Calculated properties

formula, space group, theory, result
Tl3Ca2USe6, C2/m, r²SCAN+rVV10, hole mass (normal to the ab plane) 0.49 m_e; hole mass (along b) 1.3 m_e; hole mass (along a) 2.5 m_e
RaCaBr4, P2/c, HSE06, theoretical least direct gap 5.49 eV; theoretical band gap with spin-orbit coupling 5.35 eV; theoretical least direct gap with spin-orbit coupling 5.35 eV
Nb5O12F, Pmma, r2SCAN, mean Bader charge (Nb) 2.94 e; mean Bader charge (O) -1.16 e; mean Bader charge (F) -0.78 e
Gd3Ni6Si2, Im-3m, r2SCAN, states at the Fermi level 0.32 per eV per atom